compound	space group	case	method	electron work function [eV]
tetragonal Al4 Si1(100) surface	I4/m	12.5 Å slab	GGA-PBEsol	4.2